Computed values

With GGA-PBEsol, we obtain for Li₂AgCl (space group Cmcm, no. 63) (remark: without LO-TO splitting) a highest zone-center phonon of 361 cm-1.
With PET-OMAD-S (machine-learned potential), we obtain for Sc₅Al₃C (space group P6₃/mcm, no. 193) (remark: without LO-TO splitting) a highest zone-center phonon of 615 cm-1.
Calculations on rocksalt TlCl with GAM (remark: without LO-TO splitting) yield a highest zone-center phonon of 64 cm-1. Measurements on TlCl (Pm-3m) find a zone-centre TO phonon of 63.7 cm⁻¹ (table mostly at 300 K).
Calculations on C6H6In2F2O4 (space group P-1) with r2SCAN+D4 (remark: without LO-TO splitting) yield a highest zone-center phonon of 3525 cm-1.
With PET-OMat-S (machine-learned potential), we obtain for U2NiHgSn2 (space group P-6m2) (remark: without LO-TO splitting) a highest zone-center phonon of 148 cm-1.
Calculations on Al₄BAs₄Sb (space group R3m, no. 160) with PET-MAD-S 1.6 (machine-learned potential) (remark: without LO-TO splitting) yield a highest zone-center phonon of 616 cm-1.
With GGA-PBEsol, we obtain for Ba₆MgLi (space group I4/mmm, no. 139) (remark: without LO-TO splitting) a highest zone-center phonon of 211 cm-1.
Calculations on NaVBr₆ (space group F4̄3m, no. 216) with GGA-PBEsol (remark: without LO-TO splitting) yield a highest zone-center phonon of 210 cm-1.
With PET-OMat-S (machine-learned potential), we obtain for Ni₃In₂Te₂ (space group C2/m, no. 12) (remark: without LO-TO splitting) a highest zone-center phonon of 234 cm-1.
Calculations on Sc₄NiPt₂Au (space group R3̄m, no. 166) with PET-OMat-S (machine-learned potential) (remark: without LO-TO splitting) yield a highest zone-center phonon of 250 cm-1.
With PET-MAD-S 1.6 (machine-learned potential), we obtain for Ti₆CO₂ (space group P3̄1m, no. 162) (remark: without LO-TO splitting) a highest zone-center phonon of 584 cm-1.
Calculations on Pb₂CrWO₆ (space group Fm3̄m, no. 225) with CHGNet 0.3.0 (machine-learned potential) (remark: without LO-TO splitting) yield a highest zone-center phonon of 735 cm-1.